First-principles data

Within one-shot HSE06 on r2SCAN+rVV10 orbitals and geometries, an unsupported w-ZnO(101̄0) film (P6_3mc, 6 cation layers) (2×1 surface unit cell, area 34 Å², HCl adsorbed on both sides, 2 on each) (remark: not checked against measurements; sensitive to the arrangement of H; the k-mesh can miss a band edge) is found to have an average ionization potential of the two surfaces of 8.57 eV, an electron affinity E_vac − EC (avg. of both sides) of 5.81 eV and a theoretical electronic band gap (counting any surface states) of 2.76 eV.
a slab model of the orthorhombic Pbcn ZrO₂ (111) surface (free-standing, 8 cation layers) (orientation given in the axes of a 5.0 × 5.6 × 5.2 Å cell, both faces clean) was studied in one-shot HSE06 on r2SCAN+rVV10 orbitals and geometries (remark: this method missed its lab check; the Pbcn crystal isn't quite a minimum; it may have no barrier to the lower form; only metastable; the k-mesh can miss a band edge), where its bulk-referenced ionization potential (average of the two surfaces) equals 8.27 eV.
Within one-shot HSE06 on r2SCAN+rVV10 orbitals and geometries, a free-standing (201) film of 5 cation layers cut from antipolar orthorhombic (Pbca) HfO2 (indexed on a 10.0 × 5.2 × 5.0 Å cell, bare) (remark: this method missed its lab check; it may have no barrier to the lower form; only metastable; the k-mesh can miss a band edge) is found to have an ionisation potential from the bulk valence band maximum at the higher-vacuum-level face of 7.91 eV and an ionisation energy from the bulk band edge (face with the lower vacuum level) of 7.57 eV.
Within r2SCAN+rVV10, a freestanding (111)-oriented Hf₀.₅Zr₀.₅O₂ thin film 5 cation layers thick, cut from the ferroelectric orthorhombic Pca2_1 phase (c is the polar axis, cation planes alternate between Hf and Zr, in-plane strain +1.5% (biaxial), nothing adsorbed) (remark: the same calculation in HSE06 missed its lab check; the k-mesh can miss a band edge) is found to have a depth of the bulk valence band maximum below the vacuum level of the positive polar face of 6.64 eV and a bulk-based ionization potential (IP) of the negative polar face of 7.92 eV.
a self-standing TiO₂(001) film of 6 cationic layers derived from the bulk brookite structure (hkl in the 9.2 × 5.4 × 5.1 Å cell setting, NH-for-O substitution at 2 per 50 Å² on each face) was studied in r2SCAN+rVV10 (remark: the same calculation in HSE06 missed its lab check; sensitive to the arrangement of H; the k-mesh can miss a band edge), where its bulk-referenced ionization potential (average of the two surfaces) equals 6.75 eV.
a free-standing (10-10) film of 4 cation layers cut from hexagonal (P-3m1) La2O3 (orientation given in the axes of a 3.9 × 3.9 × 6.1 Å cell, both faces clean) was studied in HSE06 on r2SCAN+rVV10 geometries (remark: this method missed its lab check; it may have no barrier to the lower form; only metastable; the k-mesh can miss a band edge), where its ionisation potential from the bulk valence band maximum at the higher-vacuum-level face equals 6.22 eV and its ionisation energy from the bulk band edge (face with the lower vacuum level) equals 6.19 eV.
Within one-shot HSE06 on r2SCAN+rVV10 orbitals and geometries, an unsupported w-GaN(101̄0) film (P6_3mc, 6 cation layers) (clean surface) (remark: this method missed its lab check; the k-mesh can miss a band edge) is found to have a bulk-referenced ionization potential (average of the two surfaces) of 6.60 eV.
a freestanding (001)-oriented Hf₀.₅Zr₀.₅O₂ thin film 6 cation layers thick, cut from the ferroelectric orthorhombic Pca2_1 phase (polar axis c, Hf and Zr in alternate planes, 1×2 cell, with 2 × (OH⁻ added on the positive face and H⁺ added on the negative face), doped with 1 Sr for Hf and 1 O vacancy per 53 Å² cell, dopants in the middle layers) was studied in one-shot HSE06 on r2SCAN+rVV10 orbitals and geometries (remark: not checked against measurements; the doped film is only metastable; sensitive to the arrangement of H; the k-mesh can miss a band edge), where its ionisation energy of the positively polarised face equals 7.24 eV, its ionization potential of the negatively polarized surface equals 6.70 eV, its electron affinity χ of the positively poled surface equals 2.02 eV, its EA (negative polar face) equals 1.47 eV and its theoretical electronic band gap (counting any surface states) equals 5.22 eV.